crystal, symmetry, system, functional, remark, result
c-elemental silicon, -, "interstitial Mg, q = +2, defect density 1×10²⁰ cm⁻³, RTA at 300 K, without phonon-carrier scattering", HSE06 (partly with r2SCAN force constants) + T-matrix and Boltzmann transport, the same calculation in r2SCAN missed its lab check on dopants that give free carriers, phonon frequency f_50 at 50% of the accumulated κph 1.9 THz; phonon MFP at 50% thermal conductivity accumulation 1300 nm
IGZO, No. 160, "La-for-Zn substitution, ordered host, 1×10²⁰ defects per cm³ in charge state +1, at 300 K, within the RTA, excluding free-carrier scattering", HSE06 (partly with r2SCAN force constants) + T-matrix and Boltzmann transport, "the same calculation in r2SCAN missed its lab check on dopants that give free carriers; the defect's scattering is probably a little low; the real, disordered material conducts heat much less well", phonon frequency f_50 at 50% of the accumulated κph 1.3 THz; phonon MFP at 50% thermal conductivity accumulation 82 nm
α-aluminum(III) oxide, -, "Pd-for-Al substitution, q = +1, defect density 1×10²⁰ cm⁻³, RTA at 300 K, without phonon-carrier scattering", r2SCAN + T-matrix and Boltzmann transport, this method missed its lab check on dopants that give free carriers; the defect's scattering is probably a little low, phonon frequency f_50 at 50% of the accumulated κph 4.2 THz; phonon MFP at 50% thermal conductivity accumulation 48 nm
C, Fd-3m, "Pt on C's site, charge -1, 3 unpaired electrons, no free-carrier scattering, 1e20 defects/cm³, 300 K, relaxation-time approximation", PBEsol (partly with r2SCAN force constants) + T-matrix and Boltzmann transport, "the same calculation in r2SCAN missed its lab check on dopants that give free carriers; leaves out scattering by the defect's spin or reorientation; from a small supercell, whose images affect the defect strongly", phonon frequency f_50 at 50% of the accumulated κph 13 THz; phonon MFP at 50% thermal conductivity accumulation 140 nm
wurtzite aluminium nitride, -, "Au-for-Al substitution, q = -2, defect density 1×10²⁰ cm⁻³, RTA at 300 K, without phonon-carrier scattering", PBEsol (partly with r2SCAN force constants) + T-matrix and Boltzmann transport, "the same calculation in r2SCAN missed its lab check on dopants that give free carriers; the defect's scattering is probably a little low; may not be converged in the phonon mesh; from a small supercell, whose images affect the defect strongly; rough, as an atom is too loosely held to be harmonic", phonon frequency f_50 at 50% of the accumulated κph 4.9 THz; phonon MFP at 50% thermal conductivity accumulation 94 nm
α-germanium, -, "Pb on a lattice site, neutral defects, 1 × 10²⁰ cm⁻³, 300 K, RTA", PBEsol (partly with r2SCAN force constants) + T-matrix and Boltzmann transport, the same calculation in r2SCAN missed its lab check; the host's gap nearly or wholly closes in this functional, phonon frequency f_50 at 50% of the accumulated κph 0.95 THz; phonon MFP at 50% thermal conductivity accumulation 560 nm
4H-carborundum, -, "Ti-for-Si substitution, 4H, Si(k) site, neutral charge state, defect concentration 1×10²⁰ cm⁻³, 300 K, RTA", HSE06 (partly with r2SCAN force constants) + T-matrix and Boltzmann transport, "the same calculation in r2SCAN missed its lab check; from a small supercell, whose images affect the defect strongly", phonon frequency f_50 at 50% of the accumulated κph 3.3 THz; phonon MFP at 50% thermal conductivity accumulation 1200 nm
zinc-blende indium monoarsenide, -, "N-for-As substitution, neutral defects, 1 × 10²⁰ cm⁻³, 300 K, RTA", PBEsol (partly with r2SCAN force constants) + T-matrix and Boltzmann transport, the same calculation in r2SCAN missed its lab check; the host's gap nearly or wholly closes in this functional, phonon frequency f_50 at 50% of the accumulated κph 0.93 THz; phonon MFP at 50% thermal conductivity accumulation 340 nm
MgO, Fm-3m, "N on O's site, charge -1, no free-carrier scattering, 1e20 defects/cm³, 300 K, relaxation-time approximation", r2SCAN + T-matrix and Boltzmann transport, this method missed its lab check on dopants that give free carriers; the defect's scattering is probably a little low, phonon frequency f_50 at 50% of the accumulated κph 6.3 THz; phonon MFP at 50% thermal conductivity accumulation 42 nm
zinc-blende indium monophosphide, -, "Sc-for-In substitution, neutral defects, 1 × 10²⁰ cm⁻³, 300 K, RTA", HSE06 (partly with r2SCAN force constants) + T-matrix and Boltzmann transport, the same calculation in r2SCAN missed its lab check, phonon frequency f_50 at 50% of the accumulated κph 1.2 THz; phonon MFP at 50% thermal conductivity accumulation 420 nm
c-boron nitride, -, "interstitial Cu, q = -1, defect density 1×10²⁰ cm⁻³, RTA at 300 K, without phonon-carrier scattering", r2SCAN + T-matrix and Boltzmann transport, this method missed its lab check on dopants that give free carriers; the defect's scattering is probably a little low, phonon frequency f_50 at 50% of the accumulated κph 8.8 THz; phonon MFP at 50% thermal conductivity accumulation 84 nm
rutile germanium(IV) oxide, No. 136, "P-for-Ge substitution, q = +1, defect density 1×10²⁰ cm⁻³, RTA at 300 K, without phonon-carrier scattering", PBEsol (partly with r2SCAN force constants) + T-matrix and Boltzmann transport, the same calculation in r2SCAN missed its lab check on dopants that give free carriers; the defect's scattering is probably a little low, phonon frequency f_50 at 50% of the accumulated κph 3.7 THz; phonon MFP at 50% thermal conductivity accumulation 61 nm
cubic boron monoarsenide, No. 216, "Ga-for-B substitution, neutral defects, 1 × 10²⁰ cm⁻³, 300 K, RTA", PBEsol (partly with r2SCAN force constants) + T-matrix and Boltzmann transport, the same calculation in r2SCAN missed its lab check, phonon frequency f_50 at 50% of the accumulated κph 4.3 THz; phonon MFP at 50% thermal conductivity accumulation 240 nm
zinc-blende AlAs, F-43m, "In on Al's site, neutral, 1e20 defects/cm³, 300 K, relaxation-time approximation", HSE06 (partly with r2SCAN force constants) + T-matrix and Boltzmann transport, the same calculation in r2SCAN missed its lab check, phonon frequency f_50 at 50% of the accumulated κph 2.6 THz; phonon MFP at 50% thermal conductivity accumulation 150 nm
beta-trisilicon tetranitride, -, "Ga-for-Si substitution, q = -1, defect density 1×10²⁰ cm⁻³, RTA at 300 K, without phonon-carrier scattering", HSE06 (partly with r2SCAN force constants) + T-matrix and Boltzmann transport, the same calculation in r2SCAN missed its lab check on dopants that give free carriers; the defect's scattering is probably a little low; this method makes the pure crystal's conductivity far too high, phonon frequency f_50 at 50% of the accumulated κph 3.2 THz; phonon MFP at 50% thermal conductivity accumulation 380 nm
cubic gallium(III) antimonide, -, "F-for-Sb substitution, within the RTA at T = 300 K, neutral vacancy-interstitial-type complex with fluorine off-center, concentration 1x10^20 cm^-3", PBEsol (partly with r2SCAN force constants) + T-matrix and Boltzmann transport, "the same calculation in r2SCAN missed its lab check; from a small supercell, whose images affect the defect strongly; the host's gap nearly or wholly closes in this functional; sensitive to a small gap between the defect's levels", phonon frequency f_50 at 50% of the accumulated κph 0.75 THz; phonon MFP at 50% thermal conductivity accumulation 300 nm
wurtzite gallium mononitride, -, calculated under the RTA at a temperature of 300 K, PBEsol (partly with r2SCAN force constants) + Boltzmann transport (3- and 4-phonon and isotope scattering), -, phonon frequency f_10 at 10% of the accumulated κph 1.0 THz; phonon frequency f_50 at 50% of the accumulated κph 3.3 THz; phonon frequency f_90 at 90% of the accumulated κph 6.5 THz
wurtzite zinc monoxide, -, "Al-for-Zn substitution, q = +1, defect density 1×10²⁰ cm⁻³, RTA at 300 K, without phonon-carrier scattering", HSE06 (partly with r2SCAN force constants) + T-matrix and Boltzmann transport, the same calculation in r2SCAN missed its lab check on dopants that give free carriers; the defect's scattering is probably a little low, phonon frequency f_50 at 50% of the accumulated κph 1.9 THz; phonon MFP at 50% thermal conductivity accumulation 180 nm
zinc-blende Ge0.5Si0.5, -, "Ta-for-Ge substitution, ordered cell, q = -1, 2 unpaired spins, no phonon-electron scattering, n_def = 1e20 cm⁻³, 300 K, BTE-RTA", r2SCAN + T-matrix and Boltzmann transport, "this method missed its lab check on dopants that give free carriers; leaves out scattering by the defect's spin or reorientation; the real, disordered material conducts heat much less well", phonon frequency f_50 at 50% of the accumulated κph 1.4 THz; phonon MFP at 50% thermal conductivity accumulation 480 nm
bromellite (beryllium monoxide), -, "Sb-for-Be substitution, q = +1, defect density 1×10²⁰ cm⁻³, RTA at 300 K, without phonon-carrier scattering", HSE06 (partly with r2SCAN force constants) + T-matrix and Boltzmann transport, the same calculation in r2SCAN missed its lab check on dopants that give free carriers; the defect's scattering is probably a little low, phonon frequency f_50 at 50% of the accumulated κph 11 THz; phonon MFP at 50% thermal conductivity accumulation 30 nm
bixbyite diindium trioxide, -, "O vacancy, neutral defects, 1 × 10²⁰ cm⁻³, 300 K, RTA", HSE06 (partly with r2SCAN force constants) + T-matrix and Boltzmann transport, the same calculation in r2SCAN missed its lab check; a lower structure may have been missed; this charge state may not be the stable one, phonon frequency f_50 at 50% of the accumulated κph 1.2 THz; phonon MFP at 50% thermal conductivity accumulation 180 nm
zinc-blende gallium monoarsenide, -, "P-for-As substitution, neutral defects, 1 × 10²⁰ cm⁻³, 300 K, RTA", HSE06 (partly with r2SCAN force constants) + T-matrix and Boltzmann transport, the same calculation in r2SCAN missed its lab check, phonon frequency f_50 at 50% of the accumulated κph 1.7 THz; phonon MFP at 50% thermal conductivity accumulation 240 nm
zinc-blende BP, F-43m, "vacancy on B's site, charge -3, no free-carrier scattering, 1e20 defects/cm³, 300 K, relaxation-time approximation", PBEsol (partly with r2SCAN force constants) + T-matrix and Boltzmann transport, "the same calculation in r2SCAN missed its lab check on dopants that give free carriers; from a small supercell, whose images affect the defect strongly; a lower structure may have been missed; this charge state may not be the stable one", phonon frequency f_50 at 50% of the accumulated κph 2.8 THz; phonon MFP at 50% thermal conductivity accumulation 940 nm